Calculated properties

[r²SCAN] zinc indium hafnium nitride (ZnInHfN3) [No. 9]: crystallographic density Dx = 7.85 g/cm³, energy above the lowest-energy combination of other phases = 65 meV per atom, cohesive energy per atom = 4.85 eV per atom
[r²SCAN+rVV10] aluminum tin oxide (AlSnO2) [No. 1]: average volume per atom = 13.7 Å³ per atom
[r²SCAN] BaAlO2(O2) [P-1]: average volume per atom = 15.6 Å³ per atom
[r²SCAN+U+rVV10] CuCrF8 [Cmcm] (remark: the magnetic order is undecided): magnetic moment = 0.00 μB per atom